monoclinic Sc3MgIn2 in No. 12; r²SCAN; formation energy: -0.42 eV/atom
hexagonal InGaO3(0001)/chalcopyrite CuBS2(101) interface; r2SCAN+rVV10; work of separation W_sep: 0.765 J/m²; shortest distance across the interface: 1.89 Å; interface dipole (ID): 1.42 eV
orthorhombic Pt2Ge3(100)/fcc Pb(111) interface; r2SCAN+rVV10; work of separation W_sep: 2.03 J/m²; shortest distance across the interface: 2.85 Å; ΔΦ (Pt2Ge3 relative to Pb): 1.02 eV
hexagonal MoTe2(0001)/rhombohedral CrGeTe3(0001) interface; r2SCAN+rVV10; work of separation W_sep: 0.301 J/m²; shortest distance across the interface: 3.90 Å; interface dipole (ID): -0.0638 eV
interface of LaScO3 with KTa0.75Sb0.25O3, (001) orientation, at the in-plane lattice constant of LaScO3; a dielectric-dependent hybrid with spin–orbit coupling; VBM of LaScO3 relative to KTa0.75Sb0.25O3: 0.268 eV; computed band gap of LaScO3: 6.17 eV; computed band gap of KTa0.75Sb0.25O3: 3.95 eV
I-4 Ni3P(100) on Pnma ThS2(100); r2SCAN+rVV10 with HSE06 band edges (remark: this method failed a lab check: a barrier's change between two metals on one substrate); n-type SBH: 0.0697 eV; p-type SBH: 1.58 eV
rhombohedral Ba3As2O8(01-12)/tetragonal CuGaSe2(110) interface; r2SCAN+rVV10; work of separation W_sep: 0.728 J/m²; shortest distance across the interface: 1.94 Å; interface dipole (ID): -2.04 eV
P63/mmc Nb2AlC(0001) on Pnma YScO3(110); r2SCAN+rVV10; shortest distance across the interface: 1.79 Å; interface dipole (ID): 1.94 eV